1. SrRh3Zn2 (space group P6/mmm): DFT-PBEsol elastic constant C33 243.7 GPa, elastic constant C44 63.03 GPa, Hill-averaged Poisson ratio 0.317, longitudinal sound velocity vl (polycrystalline) 4.893 km s⁻¹, polycrystalline transverse sound velocity 2.535 km s⁻¹, elastic Debye temperature θD 328.2 K
2. WIr2Al (space group P4/mmm): DFT-r2SCAN elastic constant C33 463.8 GPa, elastic constant C44 207.0 GPa, Hill-averaged Poisson ratio 0.245, longitudinal sound velocity vl (polycrystalline) 5.600 km s⁻¹, polycrystalline transverse sound velocity 3.253 km s⁻¹, elastic Debye temperature θD 444.4 K